Crystal  Symmetry  Case  Functional  Remark  V/N [Å3/atom]
In2GaAlO6  P-6m2  +1% biaxial strain in the (0001) plane  MACE-MPA-0 (machine-learned potential)  -  11.8
Hg2SeTe  P3m1  -  PET-OMat-S (machine-learned potential)  -  33.9
CoNiSi2As2  R3m, No. 160  -  PET-OMat-S (machine-learned potential)  doubtful: it relaxed to a cell whose proportions differ from the given one's by over 8%  14.9
Ag4CuAl5  P-6m2, No. 187  -  LDA  -  15.2